Simulation summary

1. tetragonal P42/nmc HfO<sub>2</sub> co-doped with Gd on 12.5% of cation sites and F on 6.25% of anion sites, fully relaxed Hf<sub>28</sub>Gd<sub>4</sub>O<sub>60</sub>F<sub>4</sub> supercell, one special quasi-random structure: r²SCAN+rVV10 (remark: the tetragonal cell is distorted, and is tetragonal only on average) mean Z* of Gd 4.01 e, mean Z* of Hf 5.18 e, mean Z* of O -2.58 e, mean Z* of F -1.57 e